Computed values

PBEsol predicts that triclinic In2Al5GaO12 (P1) (remark: doubtful: it includes the strain energy of another functional's geometry) has an energy of mixing ΔE_mix (reference states: InGa3O6 and InAl3O6, both in space group Cm) of 2.452 meV/atom.